LiInO2 [P4/nmm], neutral Li-on-In antisite, under +1.5% of biaxial strain in the (001) plane (on the ordered crystal's own axes), 32-atom cell; PBE+D3(BJ); mean outward shift of the defect site's first shell of neighbours -0.020 Å; largest shift of a host atom 0.131 Å
Zn$_2$PBr [R3m, No. 160], +1% biaxial strain in the (0001) plane, indexed on the ordered cell; DFT-PBE; lattice constant a 4.025 Å; lattice constant c 21.93 Å
SrN2 [I4/mmm], neutral N vacancy, 24-atom cell; DFT-PBEsol; density of states within about 0.4 eV of the Fermi level 0.525 states/eV per atom
zinc indium telluride [I-42m, No. 121]; DFT-PBEsol (remark: doubtful); mean electron mass 0.08 m_e
InGaAlP$_3$ [Imm2, No. 44], Ge$_{P}$ (next to 2 Al and 2 In), substituted fraction x = 1/15; DFT-PBEsol; lattice constant a 3.906 Å; lattice constant b 3.974 Å; lattice constant c 17.02 Å; mean distance from the doped site to its 4 nearest neighbours 2.508 Å; change in volume per atom 0.796 %
GeSi$_5$ [I-4m2, No. 119]; HSE06@PBE; theoretical band gap 1.1 eV
BaCP2 [R-3m], (10-10) surface, 7.5 Å film; DFT-PBEsol; ionization energy 4.5 eV
PtCu$_2$ [Immm, No. 71]; DFT-PBE; volume 13 Å³/atom
Y$_2$H$_6$P$_3$F$_3$ [P321, No. 150], P$_{i}^{0}$, cell size N$_{atoms}$ = 42; DFT-PBEsol; net spin moment of the cell 1 μB; largest spin moment on one atom 0.181 μB
W$_4$S$_7$Te [Cm, No. 8], sheet, 1-layer; WC (remark: doubtful); ionization energy 5.8 eV
rutile hafnium oxide (110) surface, 13.5 Å slab; DFT-r2SCAN; ionization energy 7.7 eV
Sb$_8$Te$_3$Se$_2$S$_7$ [Pm, No. 6]; DFT (LDA); mean electron mass 0.28 m_e
Ge$_2$SeTe [P2$_1$/m, No. 11], sheet, 1-layer; vdW-DF-cx; electron affinity 3.7 eV
Pb2SSe [R-3m], neutral Pb-on-Se antisite, 28-atom cell; DFT-PBEsol; theoretical gap between filled and empty levels 0.000 eV
nonacobalt octasulfide [I4/mmm, No. 139], I$_{S}$ (4-fold site), substituted fraction x = 1/16; DFT-PBE; density of states within about 0.4 eV of the Fermi level 0.497 states/eV per atom
Pt$_3$Al [I4/mcm, No. 140], v$_{Pt}^{0}$ (site 1 of 2), supercell of 32 atoms, under platinum-rich conditions; DFT-PBEsol; defect formation energy 2.1 eV
AlBN2, sheet; PBE+D3; electron affinity 1.6 eV
Sn$_4$S$_5$Se$_3$ [Cm, No. 8], v$_{S}^{0}$ (site 2 of 3), 24-atom simulation cell, with respect to the elemental phases; SCAN (remark: doubtful: it includes the strain energy of another functional's geometry); defect formation energy 1.8 eV
WSSe, neutral S vacancy in a sheet, 36-atom cell; DFT-PBE (remark: doubtful); electron affinity 3.7 eV
Sn$_2$CGe [P-4m2, No. 115], Sb$_{Ge}$, substituted fraction x = 1/8; optB88-vdW (remark: doubtful: it includes the strain energy of another functional's geometry); substitution energy 0.5 eV
InGaS$_2$ [P-6m2, No. 187], H$_{i}^{0}$, 32-atom simulation cell, with respect to the elemental phases; DFT (LDA) (remark: doubtful: it includes the strain energy of another functional's geometry); defect formation energy 1.1 eV
Y$_2$TaNbO$_8$ [C2, No. 5], v$_{O}^{0}$ (site 4 of 4), 24-atom simulation cell, with respect to the elemental phases; DFT (LDA) (remark: doubtful: it includes the strain energy of another functional's geometry); defect formation energy 6.9 eV
LaYSb$_2$ (11-20) surface [R-3m, No. 166], 4.5 Å slab; DFT-PBE; electron affinity 3.5 eV
anti-K2NiF4-type Ca$_4$P$_2$O (100) surface, 6.7 Å slab; DFT-HSE06 (remark: doubtful: the step to a band edge, which was taken from another method's bands, may not hold here); theoretical smallest direct gap 0.189 eV